Simulation summary

HSE predicts that a Te-for-I substitution in orthorhombic Li3BrI2 (#44) (1 in 18) has a calculated largest gap near E_F of 3.025 eV, a calculated energy separation between the highest filled and lowest empty states of 1.491 eV, a net μ_spin per cell of 1 μB and a largest local magnetic moment (spin contribution) of 0.492 μB.

DFT-LDA gives body-centered cubic V(001) (7.4 Å film) a workfunction of 4.01 eV. In the lab, V (Im-3m) shows a work function of 4.13 eV (thermionic emission).